Calculated properties

Sn<sub>2</sub>NiPtZr<sub>2</sub> [R3m] by PBE → lattice parameter a 4.444 Å, lattice constant c 21.77 Å, mass density 9.012 g/cc, average nearest-neighbor distance 2.680 Å, minimum nearest-neighbour distance 2.645 Å
Sb<sub>2</sub>OTe<sub>2</sub> [C2/m], two-dimensional (2D) nanosheet, 2L by SevenNet-0+D3(BJ) (machine-learned potential) → energy of cleavage 0.46 J/m2
Sc<sub>2</sub>Lu<sub>3</sub>N<sub>5</sub> [R-3m] by AM05 (remark: doubtful: it includes the strain energy of another functional's geometry) → E<sub>form</sub> -1.93 eV per atom
Janus SnSSe [P3m1], two-dimensional (2D) nanosheet, 2L by r2SCAN (remark: doubtful) → electron affinity (EA) 5.54 eV
Mg2GeSiN4 [Pc], O substituting for N (site 1 of 4), 1 in 16 by MACE-MPA-0 (machine-learned potential) → substitution energy -2.29 eV
PdCo<sub>2</sub>Mn (110) surface [P4mm], 7.8 Å thick film by revPBE (remark: doubtful: it includes the strain energy of another functional's geometry) → surface energy 1.67 J/m2
MoZrN<sub>2</sub> [P-6m2] by PBE → lowest optical phonon frequency at Γ (imaginary shown as negative) 124.1 cm^-1
W<sub>3</sub>TeSe<sub>5</sub>, two-dimensional (2D) nanosheet by PET-OMAD-S+D3(BJ) (machine-learned potential) → mean in-plane stiffness (2D Young's modulus) 115.6 N/m
AgYTe<sub>2</sub> [P-42<sub>1</sub>m] by PBE (remark: doubtful: it includes the strain energy of another functional's geometry) → E<sub>form</sub> -0.91 eV per atom
NbTi<sub>2</sub>N<sub>3</sub> [I4/mmm] by PBEsol → cell volume per atom 9.7 Å3/atom
BaClBr (100) surface [P4/nmm], 12.3 Å thick film by PBEsol → electron affinity (EA) 2.92 eV
MnVC2 [P-6m2], (11-20) surface, 5.4 Å film by PET-OMat-S (machine-learned potential) → surface energy 3.04 J/m2